First-principles data

| compound | space group | case | method | remark | result |
|---|---|---|---|---|---|
| orthorhombic Li2CdGeS2Te2 | Fmm2 | - | PET-MAD-S 1.6 (machine-learned potential) | without LO-TO splitting | highest optical phonon frequency at Γ 394 cm^-1 |
| Pb2ScNbO6 | P4/mmm | - | GGA-PBEsol | - | ΔE_f -2.32 eV per atom |
| orthorhombic AgSc2In | Pmmm | - | MACE-MPA-0 (machine-learned potential) | - | polycrystalline shear modulus in the Voigt-Reuss-Hill approximation 33.43 GPa; Young's modulus (Voigt–Reuss–Hill average) 85.57 GPa; polycrystalline Poisson's ratio ν (Hill average) 0.280; speed of sound (longitudinal, polycrystalline) 4.253 km s⁻¹; speed of sound (shear waves, polycrystal) 2.352 km s⁻¹; θ_D from elastic constants 280.7 K |
| orthorhombic PbLaKSeTe2 | Cmcm | - | r²SCAN | without LO-TO splitting | highest optical phonon frequency at Γ 144 cm^-1 |
| cubic Mo3Sn | Pm-3n | cell parameters taken from Mo3Al | LDA | - | electronic DOS in a window of about ±0.2 eV centered on the Fermi energy 0.540 states/eV per atom |
| trigonal MoRuIrO6 | P3m1 | (0001) in-plane biaxial strain of +0.5% | HSE06 | - | electronic DOS in a window of about ±0.2 eV centered on the Fermi energy 0.162 states/eV per atom; spin polarization P close to the Fermi level 22.24 %; largest local magnetic moment (spin contribution) 1.401 μB; energy difference ΔE with respect to the unstrained lattice 0.935 meV per atom; direction-averaged in-plane stress σ_ip (positive for tension) 3.080 GPa |
| cubic Ca3Sn | Pm-3m | - | PET-OMat-S (machine-learned potential) | - | V/N 31.8 A^3/atom |
| Mg2HgZn3O6 | P3m1 | - | r²SCAN+rVV10 | - | ΔE_f -1.81 eV per atom |